Calculated properties

Within r²SCAN on HSE06 geometries, the (Hf_Y + Zr_Y) complex in cubic Y₂O₃ (charge +1, spin 1/2, on the Y site with 6 O at a mean 2.28 Å and the Y site with 6 O at a mean 2.28 Å, about C1 symmetry, nucleus: O with 1 Hf at 2.09 Å, 1 Zr at 2.21 Å and 2 Y at 2.37 to 2.44 Å, 2.21 Å from the atom with the most spin) (remark: in a test radical the isotropic part was over 25% off the all-electron value) is found to have an isotropic ¹⁷O hyperfine coupling a of -17.0 MHz and an axial ¹⁷O hyperfine coupling b (A∥ = a + 2b) of -4.30 MHz. Within PBEsol on HSE06 geometries, the (Ga_Zr + V_O) complex in monoclinic ZrO₂ (charge +2, spin 1/2, on the O site with 3 Zr at a mean 2.09 Å, about C1 symmetry, nucleus: O with 3 Zr at 2.02 to 2.26 Å, 2.54 Å from the atom with the most spin) is found to have an isotropic ¹⁷O hyperfine coupling a of -13.6 MHz, an axial ¹⁷O hyperfine coupling b (A∥ = a + 2b) of -18.4 MHz, a quadrupole coupling eQVzz/h of ¹⁷O of -1.87 MHz and a net spin on the atom (in its Voronoi cell) of 0.116 electrons. Within PBEsol on HSE06 geometries, the (F_O + S_O) complex in α-quartz SiO₂ (charge 0, spin 1/2, about C1 symmetry, nucleus: O with 2 Si at 1.62 to 1.64 Å, 1.64 Å from the atom with the most spin) (remark: this charge is never the stable one) is found to have an isotropic ¹⁷O hyperfine coupling a of -34.7 MHz, an axial ¹⁷O hyperfine coupling b (A∥ = a + 2b) of -10.4 MHz, a quadrupole coupling eQVzz/h of ¹⁷O of -4.44 MHz and a net spin on the atom (in its Voronoi cell) of 0.066 electrons. The (Y_Hf + Y_Hf) complex in polar orthorhombic HfO₂ (Pca2₁, No. 29) (charge -1, spin 1/2, about C1 symmetry, nucleus: O with 2 Hf at 2.12 to 2.15 Å, 1 O at 2.37 Å and 1 Y at 2.38 Å, with the most spin) was studied in PBEsol on HSE06 geometries (remark: this charge is never the stable one; the electron may be partly the host's own), where its isotropic ¹⁷O hyperfine coupling a equals -24.3 MHz, its axial ¹⁷O hyperfine coupling b (A∥ = a + 2b) equals -71.2 MHz, its quadrupole coupling eQVzz/h of ¹⁷O equals -7.12 MHz and its net spin on the atom (in its Voronoi cell) equals 0.469 electrons. The (Ga_Mg + Ga_Mg) complex in MgO (Fm3̄m, No. 225) (charge -1, spin 1/2, about C2h symmetry, nucleus: O with 5 Mg at 2.01 to 2.11 Å, 2.44 Å from the atom with the most spin, mean of 2 alike) was studied in DD-PBE0 on HSE06 geometries (remark: this charge is never the stable one), where its isotropic ¹⁷O hyperfine coupling a equals -62.6 MHz, its axial ¹⁷O hyperfine coupling b (A∥ = a + 2b) equals -7.44 MHz, its quadrupole coupling eQVzz/h of ¹⁷O equals 0.24 MHz and its net spin on the atom (in its Voronoi cell) equals 0.052 electrons. The (Fe_Ga + Mg_Ga) complex in monoclinic Ga₂O₃ (charge 0, spin 2, on the Ga site with 6 O at a mean 2.00 Å and the Ga site with 6 O at a mean 2.00 Å, about C1 symmetry, nucleus: O with 1 Fe at 1.79 Å, 1 Ga at 1.88 Å and 1 Mg at 2.13 Å, 1.79 Å from the atom with the most spin) was studied in DD-PBE0 on HSE06 geometries, where its isotropic ¹⁷O hyperfine coupling a equals -7.89 MHz, its axial ¹⁷O hyperfine coupling b (A∥ = a + 2b) equals 6.27 MHz, its quadrupole coupling eQVzz/h of ¹⁷O equals -6.90 MHz and its net spin on the atom (in its Voronoi cell) equals 0.044 electrons. Within DD-PBE0 on HSE06 geometries, the (B_Si + V_O) complex in zircon-type HfSiO₄ (charge 0, spin 1/2, about Cs symmetry, nucleus: O with 1 B at 1.39 Å and 2 Hf at 2.25 Å, 4.42 Å from the atom with the most spin) is found to have an isotropic ¹⁷O hyperfine coupling a of -7.56 MHz, an axial ¹⁷O hyperfine coupling b (A∥ = a + 2b) of -3.36 MHz, a quadrupole coupling eQVzz/h of ¹⁷O of 5.38 MHz and a net spin on the atom (in its Voronoi cell) of 0.041 electrons. Mo_Ti in rutile TiO₂ (P4₂/mnm, No. 136) (charge -1, spin 3/2, about D2h symmetry, nucleus: O with 3 Ti at 1.93 to 2.02 Å, 3.48 Å from the atom with the most spin, mean of 4 alike) was studied in hybrid DFT (HSE06), where its isotropic ¹⁷O hyperfine coupling a equals -0.29 MHz, its axial ¹⁷O hyperfine coupling b (A∥ = a + 2b) equals -0.25 MHz, its net spin on the atom (in its Voronoi cell) equals 0.001 electrons and its net p spin on the atom (in its PAW sphere) equals -0.002 electrons.